Calculated properties

## rhombohedral TlGaSeTe (R3m), sheet, number of layers: 1
LDA results
density of states within about 0.2 eV of the Fermi level: 0.082 states/eV per atom

## hexagonal W2CSi (P-6m2)
r2SCAN results
density of states within about 0.2 eV of the Fermi level: 0.290 states/eV per atom
mean Fermi velocity: 5.147 10⁵ m/s
shear modulus (Hill average): 180.6 GPa
Young's modulus (Hill average): 450.8 GPa
elastic constant C11: 462.2 GPa
elastic constant C12: 179.9 GPa

## CoFe (Pm-3m)
PBE results
remark: doubtful
density of states within about 0.2 eV of the Fermi level: 3.305 states/eV per atom
mean Fermi velocity: 1.637 10⁵ m/s

## orthorhombic NbW (Cmme)
PBEsol results
density of states within about 0.2 eV of the Fermi level: 0.644 states/eV per atom

## tetragonal Fe3Co2Ni (P4/mmm)
PBEsol results
density of states within about 0.2 eV of the Fermi level: 1.046 states/eV per atom
spin polarisation near the Fermi level: -71.27 %
largest spin moment on one atom: 2.778 μB

## cubic LiZn (Fd-3m), (001)-oriented surface, film thickness 7.4 Å
rSCAN results
density of states within about 0.2 eV of the Fermi level: 0.460 states/eV per atom

## ZrSeTe (P-3m1), sheet, 2 layers
PBE+D3(BJ) results
density of states within about 0.2 eV of the Fermi level: 0.246 states/eV per atom

## monoclinic FePd2Ni4 (C2/m), (100)-oriented surface, film thickness 12.7 Å
PBEsol results
density of states within about 0.2 eV of the Fermi level: 1.327 states/eV per atom
spin polarisation near the Fermi level: -75.60 %
largest spin moment on one atom: 2.967 μB

## InVSe4 (P2/m), sheet, 1 layer
PBE+D3(BJ) results
density of states within about 0.2 eV of the Fermi level: 0.593 states/eV per atom
spin polarisation near the Fermi level: 36.10 %
largest spin moment on one atom: 0.721 μB

## tin antimonide, (100) film, ≈15 Å thick, Sn → Si substitution at the outermost Sn sites
WC results
remark: doubtful
density of states within about 0.2 eV of the Fermi level: 0.376 states/eV per atom

## tetragonal CuBiOTe (P4/nmm), (100)-oriented surface, film thickness 6.1 Å
PBE results
remark: doubtful
density of states within about 0.2 eV of the Fermi level: 0.154 states/eV per atom

## hcp lutetium, (0001)-oriented surface, film thickness 13.4 Å
LDA results
density of states within about 0.2 eV of the Fermi level: 2.158 states/eV per atom

## orthorhombic PtPdSi2 (Pmc21), (010)-oriented surface, film thickness 18.0 Å
r2SCAN results
density of states within about 0.2 eV of the Fermi level: 0.403 states/eV per atom

## rhombohedral RuMo (R-3m), (11-20)-oriented surface, film thickness 6.9 Å
PBE results
density of states within about 0.2 eV of the Fermi level: 1.199 states/eV per atom

## orthorhombic Co2NiSi6 (Immm), (100)-oriented surface, film thickness 5.7 Å
PBE results
density of states within about 0.2 eV of the Fermi level: 0.503 states/eV per atom

## tetragonal BaCu2As2 (I4/mmm)
PBE results
density of states within about 0.2 eV of the Fermi level: 0.440 states/eV per atom

## orthorhombic SrCu2O3 (Pmmn), (100)-oriented surface, film thickness 9.9 Å
PBE results
density of states within about 0.2 eV of the Fermi level: 0.630 states/eV per atom

## hexagonal Mn3Ir (P63/mmc)
r2SCAN results
density of states within about 0.2 eV of the Fermi level: 1.049 states/eV per atom

## orthorhombic AgCuAl2 (Imm2)
PBE results
density of states within about 0.2 eV of the Fermi level: 0.256 states/eV per atom
mean Fermi velocity: 9.034 10⁵ m/s
shear modulus (Hill average): 35.11 GPa
Young's modulus (Hill average): 94.33 GPa
Poisson's ratio (Hill average): 0.343
longitudinal speed of sound in a polycrystal: 4.912 km/s

## NbRu2Al (Fm-3m), (110) surface, 8.7 Å film
r2SCAN results
density of states within about 0.2 eV of the Fermi level: 0.522 states/eV per atom

## Mo3Al (Immm), (010) surface, 8.8 Å film
PBE results
density of states within about 0.2 eV of the Fermi level: 0.854 states/eV per atom

## orthorhombic AuCuSn8 (C222)
r2SCAN results
density of states within about 0.2 eV of the Fermi level: 0.416 states/eV per atom

## tetragonal NiAgCu2 (P4mm), (110)-oriented surface, film thickness 5.7 Å
PBEsol results
density of states within about 0.2 eV of the Fermi level: 0.787 states/eV per atom

## MgIn3 (I4/mmm)
PBE results
density of states within about 0.2 eV of the Fermi level: 0.438 states/eV per atom
mean Fermi velocity: 12.19 10⁵ m/s

## Ti2NO (R-3m), (11-20) surface, 4.5 Å film
PBEsol results
density of states within about 0.2 eV of the Fermi level: 0.793 states/eV per atom

## WC (P63/mmc), (10-10) surface, 7.6 Å film
PBE results
density of states within about 0.2 eV of the Fermi level: 0.332 states/eV per atom

## tetragonal FePtGa2 (P4/mmm), (110)-oriented surface, film thickness 8.4 Å
PW91 results
remark: doubtful
density of states within about 0.2 eV of the Fermi level: 0.815 states/eV per atom

## gallium antimonide, (100) film, ≈11 Å thick, Sb → Bi substitution at the outermost Sb sites
vdW-DF-cx results
density of states within about 0.2 eV of the Fermi level: 0.334 states/eV per atom

## tetragonal TiRuNiAl (P4mm), (110)-oriented surface, film thickness 8.7 Å
LDA results
density of states within about 0.2 eV of the Fermi level: 0.496 states/eV per atom

## Hf6Al2CN (C2/m), (110) surface, 6.3 Å film
revPBE results
density of states within about 0.2 eV of the Fermi level: 0.886 states/eV per atom

## tetragonal CuAuSn (I4/mmm), (001)-oriented surface, film thickness 12.8 Å
PBEsol results
remark: doubtful
density of states within about 0.2 eV of the Fermi level: 0.401 states/eV per atom

## Fe3Ga, (110) film, ≈8 Å thick, Fe → Ru substitution at the outermost Fe sites
PBE results
density of states within about 0.2 eV of the Fermi level: 0.986 states/eV per atom
spin polarisation near the Fermi level: -1.09 %
largest spin moment on one atom: 2.274 μB